With r2SCAN meta-GGA, we obtain for LaPtAl (Pbcm) a plasma frequency of 2.85 eV, a rms Fermi velocity of 3.33 ×10⁵ m/s, a resistivity times mean free path of 21.8 ×10⁻¹⁶ Ω m², a lowest plasma frequency of 1.93 eV, a highest plasma frequency of 3.32 eV and a resistivity times mean free path along best axis of 16.0 ×10⁻¹⁶ Ω m². With r2SCAN meta-GGA, we obtain for Y3ScMg12 (P4/mmm) a plasma frequency of 4.36 eV, a rms Fermi velocity of 4.63 ×10⁵ m/s, a resistivity times mean free path of 13.5 ×10⁻¹⁶ Ω m², a lowest plasma frequency of 4.35 eV, a highest plasma frequency of 4.39 eV and a resistivity times mean free path along best axis of 13.2 ×10⁻¹⁶ Ω m². With r2SCAN meta-GGA, we obtain for NbPSe (Immm) a plasma frequency of 2.95 eV, a rms Fermi velocity of 4.13 ×10⁵ m/s, a resistivity times mean free path of 24.4 ×10⁻¹⁶ Ω m², a lowest plasma frequency of 2.19 eV, a highest plasma frequency of 3.37 eV and a resistivity times mean free path along best axis of 19.7 ×10⁻¹⁶ Ω m². Calculations on SrRh$_4$B$_4$ (P4$_2$/n) with r2SCAN meta-GGA yield a plasma frequency of 3.06 eV, a rms Fermi velocity of 3.15 ×10⁵ m/s, a resistivity times mean free path of 18.0 ×10⁻¹⁶ Ω m², a lowest plasma frequency of 1.89 eV, a highest plasma frequency of 4.59 eV and a resistivity times mean free path along best axis of 8.72 ×10⁻¹⁶ Ω m². With r2SCAN meta-GGA, we obtain for Ce$_2$Sc$_2$Si$_2$C (I4/mmm) a plasma frequency of 1.18 eV, a rms Fermi velocity of 2.22 ×10⁵ m/s, a resistivity times mean free path of 108 ×10⁻¹⁶ Ω m², a lowest plasma frequency of 1.08 eV, a highest plasma frequency of 1.22 eV and a resistivity times mean free path along best axis of 99.3 ×10⁻¹⁶ Ω m². Calculations on CaY$_3$Ru (C2/m) with r2SCAN meta-GGA yield a plasma frequency of 1.72 eV, a rms Fermi velocity of 2.24 ×10⁵ m/s, a resistivity times mean free path of 40.3 ×10⁻¹⁶ Ω m², a lowest plasma frequency of 1.40 eV, a highest plasma frequency of 2.03 eV and a resistivity times mean free path along best axis of 29.5 ×10⁻¹⁶ Ω m². With r2SCAN meta-GGA, we obtain for Ir$_2$Zn$_2$Ga (P4/mbm) a plasma frequency of 4.70 eV, a rms Fermi velocity of 6.71 ×10⁵ m/s, a resistivity times mean free path of 17.7 ×10⁻¹⁶ Ω m², a lowest plasma frequency of 2.63 eV, a highest plasma frequency of 7.23 eV and a resistivity times mean free path along best axis of 7.66 ×10⁻¹⁶ Ω m². With r2SCAN meta-GGA, we obtain for LaTi$_4$N$_6$ (Cmcm) a plasma frequency of 2.50 eV, a rms Fermi velocity of 3.35 ×10⁵ m/s, a resistivity times mean free path of 31.2 ×10⁻¹⁶ Ω m², a lowest plasma frequency of 1.42 eV, a highest plasma frequency of 3.73 eV and a resistivity times mean free path along best axis of 15.8 ×10⁻¹⁶ Ω m². Calculations on V2Ni3Si (R-3m) with r2SCAN meta-GGA yield a plasma frequency of 2.68 eV, a rms Fermi velocity of 1.81 ×10⁵ m/s, a resistivity times mean free path of 13.7 ×10⁻¹⁶ Ω m², a lowest plasma frequency of 1.53 eV, a highest plasma frequency of 3.09 eV and a resistivity times mean free path along best axis of 10.6 ×10⁻¹⁶ Ω m². Calculations on Zr$_2$Ni$_2$Zn$_3$ (C2/m) with r2SCAN meta-GGA yield a plasma frequency of 3.95 eV, a rms Fermi velocity of 4.27 ×10⁵ m/s, a resistivity times mean free path of 14.3 ×10⁻¹⁶ Ω m², a lowest plasma frequency of 2.76 eV, a highest plasma frequency of 4.70 eV and a resistivity times mean free path along best axis of 10.8 ×10⁻¹⁶ Ω m². With r2SCAN meta-GGA, we obtain for TiNiIrPt (Pmmm) a plasma frequency of 3.85 eV, a rms Fermi velocity of 4.79 ×10⁵ m/s, a resistivity times mean free path of 17.1 ×10⁻¹⁶ Ω m², a lowest plasma frequency of 3.22 eV, a highest plasma frequency of 4.44 eV and a resistivity times mean free path along best axis of 13.4 ×10⁻¹⁶ Ω m². Calculations on TiV$_2$C$_2$ (Immm) with r2SCAN meta-GGA yield a plasma frequency of 3.61 eV, a rms Fermi velocity of 3.95 ×10⁵ m/s, a resistivity times mean free path of 15.7 ×10⁻¹⁶ Ω m², a lowest plasma frequency of 2.20 eV, a highest plasma frequency of 4.21 eV and a resistivity times mean free path along best axis of 11.6 ×10⁻¹⁶ Ω m². Calculations on Ta$_2$CrRu$_5$B$_2$ (P4/mbm) with r2SCAN meta-GGA yield a plasma frequency of 2.64 eV, a rms Fermi velocity of 3.11 ×10⁵ m/s, a resistivity times mean free path of 25.0 ×10⁻¹⁶ Ω m², a lowest plasma frequency of 1.82 eV, a highest plasma frequency of 3.79 eV and a resistivity times mean free path along best axis of 12.8 ×10⁻¹⁶ Ω m². Calculations on MoPd$_5$Au$_4$ (P4/mmm) with r2SCAN meta-GGA yield a plasma frequency of 5.63 eV, a rms Fermi velocity of 6.11 ×10⁵ m/s, a resistivity times mean free path of 10.2 ×10⁻¹⁶ Ω m², a lowest plasma frequency of 4.01 eV, a highest plasma frequency of 6.29 eV and a resistivity times mean free path along best axis of 8.04 ×10⁻¹⁶ Ω m². Calculations on Sr3Pd4In4 (I-43m) with r2SCAN meta-GGA yield a plasma frequency of 2.79 eV, a rms Fermi velocity of 5.37 ×10⁵ m/s and a resistivity times mean free path of 35.6 ×10⁻¹⁶ Ω m². Calculations on Mg$_5$Au$_6$Sn (Cmmm) with r2SCAN meta-GGA yield a plasma frequency of 6.31 eV, a rms Fermi velocity of 10.2 ×10⁵ m/s, a resistivity times mean free path of 13.3 ×10⁻¹⁶ Ω m², a lowest plasma frequency of 5.54 eV, a highest plasma frequency of 6.71 eV and a resistivity times mean free path along best axis of 11.8 ×10⁻¹⁶ Ω m². Calculations on Co$_2$ZnAl$_3$ (P4/mmm) with r2SCAN meta-GGA yield a plasma frequency of 3.87 eV, a rms Fermi velocity of 5.79 ×10⁵ m/s, a resistivity times mean free path of 20.3 ×10⁻¹⁶ Ω m², a lowest plasma frequency of 2.08 eV, a highest plasma frequency of 4.50 eV and a resistivity times mean free path along best axis of 15.5 ×10⁻¹⁶ Ω m². With r2SCAN meta-GGA, we obtain for ScCu$_6$Zn$_6$ (Immm) a plasma frequency of 4.80 eV, a rms Fermi velocity of 5.13 ×10⁵ m/s, a resistivity times mean free path of 12.2 ×10⁻¹⁶ Ω m², a lowest plasma frequency of 4.49 eV, a highest plasma frequency of 4.98 eV and a resistivity times mean free path along best axis of 11.6 ×10⁻¹⁶ Ω m². With r2SCAN meta-GGA, we obtain for BaSr$_8$ (I4/mmm) a plasma frequency of 2.66 eV, a rms Fermi velocity of 4.68 ×10⁵ m/s, a resistivity times mean free path of 33.6 ×10⁻¹⁶ Ω m², a lowest plasma frequency of 2.61 eV, a highest plasma frequency of 2.75 eV and a resistivity times mean free path along best axis of 30.9 ×10⁻¹⁶ Ω m². With r2SCAN+U+rVV10, we obtain for Sr$_3$LaBi$_4$Cu$_2$O$_{12}$ (P1) a plasma frequency of 1.94 eV, a rms Fermi velocity of 4.81 ×10⁵ m/s, a resistivity times mean free path of 66.8 ×10⁻¹⁶ Ω m², a lowest plasma frequency of 0.08 eV, a highest plasma frequency of 2.50 eV and a resistivity times mean free path along best axis of 40.2 ×10⁻¹⁶ Ω m². With r2SCAN meta-GGA, we obtain for ScAg4Zn5 (P4/mmm) a plasma frequency of 6.35 eV, a rms Fermi velocity of 7.92 ×10⁵ m/s, a resistivity times mean free path of 10.7 ×10⁻¹⁶ Ω m², a lowest plasma frequency of 5.72 eV, a highest plasma frequency of 6.64 eV and a resistivity times mean free path along best axis of 9.66 ×10⁻¹⁶ Ω m². With r2SCAN meta-GGA, we obtain for Gd$_2$Ni$_2$Al (Immm) a plasma frequency of 3.26 eV, a rms Fermi velocity of 3.32 ×10⁵ m/s, a resistivity times mean free path of 16.5 ×10⁻¹⁶ Ω m², a lowest plasma frequency of 2.67 eV, a highest plasma frequency of 3.81 eV and a resistivity times mean free path along best axis of 14.4 ×10⁻¹⁶ Ω m². With r2SCAN meta-GGA, we obtain for AuZn$_4$ (I4/m) a plasma frequency of 8.11 eV, a rms Fermi velocity of 12.5 ×10⁵ m/s, a resistivity times mean free path of 10.1 ×10⁻¹⁶ Ω m², a lowest plasma frequency of 8.01 eV, a highest plasma frequency of 8.29 eV and a resistivity times mean free path along best axis of 9.69 ×10⁻¹⁶ Ω m². With r2SCAN meta-GGA, we obtain for ThPa$_2$O$_6$ (P-3m1) a plasma frequency of 1.46 eV, a rms Fermi velocity of 2.02 ×10⁵ m/s, a resistivity times mean free path of 51.1 ×10⁻¹⁶ Ω m², a lowest plasma frequency of 0.38 eV, a highest plasma frequency of 1.76 eV and a resistivity times mean free path along best axis of 34.8 ×10⁻¹⁶ Ω m². Calculations on Mn2RuRh (P4/mmm) with r2SCAN meta-GGA yield a plasma frequency of 4.40 eV, a rms Fermi velocity of 4.16 ×10⁵ m/s, a resistivity times mean free path of 12.2 ×10⁻¹⁶ Ω m², a lowest plasma frequency of 4.16 eV, a highest plasma frequency of 4.85 eV and a resistivity times mean free path along best axis of 10.2 ×10⁻¹⁶ Ω m². Calculations on NbSe$_3$ (P2$_1$/m) with r2SCAN+rVV10 yield a plasma frequency of 1.74 eV, a rms Fermi velocity of 3.91 ×10⁵ m/s, a resistivity times mean free path of 64.3 ×10⁻¹⁶ Ω m², a lowest plasma frequency of 0.48 eV, a highest plasma frequency of 2.84 eV and a resistivity times mean free path along best axis of 24.5 ×10⁻¹⁶ Ω m². Measurements on it find a plasma energy of 1.15 eV (along chain direction). Calculations on NiGeSe (Pca2$_1$) with r2SCAN meta-GGA yield a plasma frequency of 0.50 eV, a rms Fermi velocity of 2.01 ×10⁵ m/s, a resistivity times mean free path of 421 ×10⁻¹⁶ Ω m², a lowest plasma frequency of 0.43 eV, a highest plasma frequency of 0.57 eV and a resistivity times mean free path along best axis of 348 ×10⁻¹⁶ Ω m². Calculations on Ta$_4$RhIr$_3$ (Pmmm) with r2SCAN meta-GGA yield a plasma frequency of 6.87 eV, a rms Fermi velocity of 6.50 ×10⁵ m/s, a resistivity times mean free path of 7.26 ×10⁻¹⁶ Ω m², a lowest plasma frequency of 6.58 eV, a highest plasma frequency of 7.27 eV and a resistivity times mean free path along best axis of 6.73 ×10⁻¹⁶ Ω m². Calculations on Hf$_6$Sn$_2$P (P-62m) with r2SCAN meta-GGA yield a plasma frequency of 2.52 eV, a rms Fermi velocity of 3.85 ×10⁵ m/s, a resistivity times mean free path of 31.7 ×10⁻¹⁶ Ω m², a lowest plasma frequency of 1.64 eV, a highest plasma frequency of 3.69 eV and a resistivity times mean free path along best axis of 15.7 ×10⁻¹⁶ Ω m². With r2SCAN meta-GGA, we obtain for Sc6IrZn5 (Cmmm) a plasma frequency of 3.39 eV, a rms Fermi velocity of 3.72 ×10⁵ m/s, a resistivity times mean free path of 16.5 ×10⁻¹⁶ Ω m², a lowest plasma frequency of 3.01 eV, a highest plasma frequency of 3.80 eV and a resistivity times mean free path along best axis of 13.4 ×10⁻¹⁶ Ω m². Calculations on NiAgZn2 (P4/mmm) with r2SCAN meta-GGA yield a plasma frequency of 7.55 eV, a rms Fermi velocity of 9.69 ×10⁵ m/s, a resistivity times mean free path of 9.02 ×10⁻¹⁶ Ω m², a lowest plasma frequency of 6.99 eV, a highest plasma frequency of 8.55 eV and a resistivity times mean free path along best axis of 7.91 ×10⁻¹⁶ Ω m². With r2SCAN meta-GGA, we obtain for Zr$_3$Ru$_2$In (P4/mmm) a plasma frequency of 3.22 eV, a rms Fermi velocity of 4.35 ×10⁵ m/s, a resistivity times mean free path of 22.0 ×10⁻¹⁶ Ω m², a lowest plasma frequency of 3.08 eV, a highest plasma frequency of 3.47 eV and a resistivity times mean free path along best axis of 18.4 ×10⁻¹⁶ Ω m².